DFT results

Q: What does revPBE give for a (100)-oriented surface of tetragonal FeCoNi (space group I4mm) (3.7 Å film)?
A: The electron work function is 3.66 eV.

Task: estimate the DFT (PBEsol) result for a (100)-oriented surface of orthorhombic AgAuS (space group Cmcm) (8.9 Å film).
Answer: CBM depth below vacuum 4.39 eV

Task: estimate the r2SCAN meta-GGA result for tetragonal Ni3AuIn2 (space group I4mm) (remark: doubtful: it includes the strain energy of another functional's geometry).
Answer: heat of formation -0.04 eV atom⁻¹

Task: estimate the r2SCAN meta-GGA result for a (111)-oriented surface of cubic MoCo3 (space group Pm-3m) (6.1 Å film) (remark: doubtful).
Answer: electron work function 5.02 eV

Q: What does HSE06 hybrid DFT give for a (11-20)-oriented surface of trigonal GaInAsSb (space group P3m1) (6.6 Å film)?
A: The CBM depth below vacuum is 4.11 eV.

Q: What does PBE+D3 give for a zinc-for-gallium substitution in tetragonal GaAs (space group I-4m2) (under -3% of biaxial strain in the (001) plane, 1 in 16) (remark: doubtful: it includes the strain energy of another functional's geometry)?
A: The substitution energy E_sub is 0.37 eV.

Q: What does DFT (PBEsol) give for a neutral carbon vacancy defect in trigonal NbMoCN (space group P3m1) (36-atom cell)?
A: The density of states N(E) averaged over approximately E_F ± 0.4 eV is 0.377 states/eV per atom.

Q: What does DFT (PBE) give for a (110)-oriented surface of body-centered cubic K (3.7 Å film)?
A: The density of states N(E) averaged over approximately E_F ± 0.2 eV is 0.769 states/eV per atom.